Calculated properties

compound & system & method & remark & segregation energy from the film's middle (negative if favorable) [eV per Ba] \\
\hline
isolated slab with 6 metal-atom layers built from bulk P42/nmc HfO2 in the (101) orientation & Ba in the cation layer nearest the surface, 1 Ba-for-Hf substitution and 1 missing O per 45 Å² cell, nothing adsorbed, axes of the 3.6 × 3.6 × 5.2 Å cell & one-shot HSE06 on r2SCAN+rVV10 orbitals and geometries & the same calculation in r2SCAN+rVV10 missed its lab check; the doped film is only metastable; includes the doped film's leaving its phase with the dopants in the middle & -1.918 \\